## NbRuN in P4/nmm
HSE results
lowest zone-centre optic mode frequency (negative when imaginary): 93.19 cm-1

## Cd5HgSSe5 in #146
Stillinger-Weber (force field) results
lowest zone-centre optic mode frequency (negative when imaginary): 69.50 cm-1

## Ga6O in R-3m
PET-OMAD-S (machine-learned potential) results
lowest zone-centre optic mode frequency (negative when imaginary): 72.71 cm-1

## Pb5CdSe6 in C2/m
PET-OMat-S (machine-learned potential) results
lowest zone-centre optic mode frequency (negative when imaginary): 26.70 cm-1

## BTl3Al3Sb7 in #160
SevenNet-l3i5 (machine-learned potential) results
lowest zone-centre optic mode frequency (negative when imaginary): 13.41 cm-1

## LaYLu2O6 in #123
MACE-MPA-0 (machine-learned potential) results
lowest zone-centre optic mode frequency (negative when imaginary): -224.7 cm-1

## Mo5Co in #12
MACE-MPA-0 (machine-learned potential) results
lowest zone-centre optic mode frequency (negative when imaginary): -64.53 cm-1

## Al3In2N5 in Immm, on the lattice of Sc3In2N5
GGA-PBEsol results
lowest zone-centre optic mode frequency (negative when imaginary): -249.7 cm-1